Simulation summary

compound & space group & functional & remark & result \\
\hline
orthorhombic TiTaCo$_{2}$Si$_{2}$ & Amm2 & PBEsol & - & lowest optical-branch frequency at the BZ center (negative for an imaginary mode) 100.5 1/cm \\
Sr2AsCl & R-3m & PBEsol & without LO-TO splitting & highest Γ-point phonon frequency 165 1/cm \\
orthorhombic IrGe$_{2}$ & Pnnm & HSE06 & - & V/N 17.0 Å^3/atom \\
tetragonal MgYAg$_{2}$ & P4/mmm & HSE06 & - & V/N 21.6 Å^3/atom \\